First-principles data

perovskite SrGeO3 / DFT-r2SCAN / heat of formation -2.44 eV per atom
Zn2SnPbPBi2Sb (space group P1), 2 + 2 superlattice / DFT-r2SCAN (remark: doubtful: it includes the strain energy of another functional's geometry) / heat of formation 0.00 eV per atom
Sr2LiAgIn4Sn2 (space group Aem2), 2 + 2 superlattice / PET-OMat-S (machine-learned potential) / heat of formation -0.38 eV per atom
MoSi2-type Au2Al (space group I4/mmm) / DFT-PBEsol / heat of formation -0.36 eV per atom [measured: Au2Al (γ): formation enthalpy -104.7 kJ/mol, or -0.3617 eV/atom]
BaAu2AlGa (space group P21/m), 2 + 2 superlattice / MACE-MPA-0 (machine-learned potential) / heat of formation -0.60 eV per atom
L12 Ni3Ge / MACE-MPA-0 (machine-learned potential) / heat of formation -0.28 eV per atom [measured: formation enthalpy -117 kJ/mol]
K2FeRuO6 (space group Fm-3m), 1 + 1 superlattice / OFR2 (remark: doubtful: it includes the strain energy of another functional's geometry) / heat of formation -1.28 eV per atom
Ir3Si2 (space group P-3m1) / DFT-HSE06 (remark: doubtful: it includes the strain energy of another functional's geometry) / heat of formation -0.82 eV per atom